Simulation summary

We ran r²SCAN+rVV10 on the etch step (*O)SiF3 + HF(g) → *OH + SiF4(g) (HF breaking the last Si-O back bond, with a neighbouring group of the surface as the proton's relay; once the site has reacted with 2 HF) on α-quartz SiO$_{2}$(10$\bar{1}$0) with a vicinal silanol density of 7.6 nm⁻² (1.31 nm² surface cell) (remark: this method missed its lab check on barriers; a higher saddle may lie on the way; other bonds change too; the saddle covers only a later part of the step; the saddle covers only part of the step) and found that its ΔE‡_rev (adsorbed products → TS) is 0.34 eV.

We ran r²SCAN+rVV10 on the reaction Hf(NMe2)4 → Hf(NMe2)3* + NMe2* (dissociative adsorption) on bare monoclinic HfO2(-111) (1.31 nm² cell) (remark: this method missed its lab check on barriers; a higher saddle may lie on the way; other bonds change too; the saddle covers only a later part of the step; the saddle covers only part of the step) and found that its backward reaction barrier is 0.35 eV.

When a dangling bond of As3≡Ga• type near the In$_{0.5}$Ga$_{0.5}$As(110)/Al$_{2}$O$_{3}$ interface (1.2 Å into the In0.5Ga0.5As from interface 1, the upper (110) face of In0.5Ga0.5As against Al2O3, total charge -1, reaction: Ga-H + H in a bond of the channel → bare Ga + H2) is calculated with HISS (remark: one path at one site in one model; the atom ends bonded to another, not bare; the bonds that change differ from those named; not checked against measurements), the activation energy for the reverse reaction, E$_{a}$,r is 1.07 eV and the energy of reaction (final minus initial state) is -0.02 eV.

We ran r²SCAN+rVV10 on a Si dangling bond bonded to two O atoms and one Si atom near the interface between SiO$_{2}$ and Si(110) (1.4 Å into the amorphous SiO2 from interface 1, total charge 0, reaction: Si-H + HCl → Si-Cl + H2) (remark: one path at one site in one model; the products have a lower arrangement; not checked against measurements) and found that its activation energy for the reverse reaction, E$_{a}$,r is 1.63 eV and its energy of reaction (final minus initial state) is -0.36 eV.

We ran r²SCAN+rVV10 on the etch step (*Si)2SiI2 → the surface without it + SiI2(g) (SiI2 leaving; once the site has reacted with 1 HI) on H-terminated Si(111) (one H per surface Si atom) (1.15 nm² surface cell) (remark: this method missed its lab check on barriers; the product is barely a minimum; the saddle may be that of another motion) and found that its ΔE‡_rev (adsorbed products → TS) is 0.01 eV.

We ran HSE06-D3(BJ)//r²SCAN+rVV10 on the etch step I(g) → I (on the site's own Ge), with none of the surface's bonds parted (the first reaction of I• near the Ge-Ge back bond of (*Ge)3GeI) on Ge(111) with one H on each top Ge atom (1.25 nm² surface cell) (remark: this method missed its lab check on barriers; a barrierless path may exist; a lower path may exist; another bond may react more easily; its electronic state is in doubt; semilocal DFT tends to lower or remove radicals' barriers; the product is barely a minimum; the saddle may be that of another motion) and found that its backward reaction barrier is 0.00 eV.

When the etch step (*Si)GeH3 + *Ge-H → *Si + *Ge + GeH4(g) (GeH4 leaving, with a neighbour's H; once the site has reacted with 2 H2) on (2×1)-reconstructed Si$_{0.5}$Ge$_{0.5}$(100) surface with each dimer atom terminated by one hydrogen atom (Ge site with initial Ge-H bond lengths of 1.53, 1.53 and 1.54 Å and Ge-Si of 2.40 Å, cleavage of the 2.40 Å bond, 1.22 nm² surface cell) is calculated with HSE06-D3(BJ)//r²SCAN+rVV10 (remark: r2SCAN+rVV10 missed its lab check on barriers; may include the relief of strain in an etched pit; one random arrangement of the alloy), the ΔE‡_rev (adsorbed products → TS) is 0.53 eV.